Calculated properties

We ran r²SCAN+U on K2BaV2P4O16 [P-1] and found that its bulk modulus B is 52 GPa.

When LiIn5Se8 [P-42m] is calculated with r²SCAN+rVV10, the bulk modulus B is 32 GPa.